W3ZrS4Se4 [P3m1]
functional: PBE+D3(BJ)
DOS within ~0.4 eV of E_F: 0.198 states/eV per atom

ZrNbCN [#99], P4mm site ordering, fraction of unlike pairs = 17%
functional: GGA-PBE
DOS within ~0.4 eV of E_F: 0.382 states/eV per atom

LiTlTaP3 (lithium thallium tantalum phosphide) [#40]
functional: GGA-PBE
DOS within ~0.4 eV of E_F: 0.301 states/eV per atom

Al3B5P8 [#156]
functional: r²SCAN
DOS within ~0.4 eV of E_F: 0.190 states/eV per atom

Hf7NbN8 [C2/m]
functional: GGA-PBE
DOS within ~0.4 eV of E_F: 0.322 states/eV per atom

Ag7MnAs4 (silver manganese arsenide) [#111], pressure: 1 GPa
functional: GGA-PBEsol
DOS within ~0.4 eV of E_F: 0.334 states/eV per atom
near-E_F spin polarization: 22.43 %
largest single-site spin moment (m_max): 3.046 μB

W3Hf5Si6Ge2 [#25], under uniaxial strain of -2.4% in the [010] direction
functional: GGA-PBEsol
DOS within ~0.4 eV of E_F: 0.471 states/eV per atom
strain energy per atom: 2.949 meV atom⁻¹
σ (uniaxial, tension positive): -2.329 GPa

HfNbTi2O8 [Pmmm], at 16 GPa
functional: rev-vdW-DF2
DOS within ~0.4 eV of E_F: 0.363 states/eV per atom